HSE06 predicts that ordered Hf0.5Zr0.5Pd6In (I4/mmm, no. 139) has a volume of 16.0 Å³/atom.
r2SCAN gives ordered Cd0.4Hg0.2Zn0.4S (Cm, no. 8) a volume of 23.0 Å³/atom.
PBEsol gives Ti4Nb4Mo4Co3Cu (P-43m) a volume of 14.7 Å³/atom.
r2SCAN predicts that Ba8Mg (I4/mmm) has a volume of 58.9 Å³/atom.
PBEsol gives GaPtV (I4mm, no. 107) a volume of 14.0 Å³/atom.
MACE-MPA-0 (machine-learned potential) predicts that Tl2LiMnH6 (P-3m1) has a volume of 13.1 Å³/atom.
PET-OMAD-S (machine-learned potential) gives ordered K0.5Rb0.5CaAs (P4mm, no. 99) a volume of 33.3 Å³/atom.
MACE-MPA-0 (machine-learned potential) predicts that ordered Ta0.6Nb0.4C (Immm, no. 71) has a volume of 11.3 Å³/atom.